ZrAg3Si (zirconium silver silicide) (I4mm); r2SCAN meta-GGA; ΔEf: -0.05 eV per atom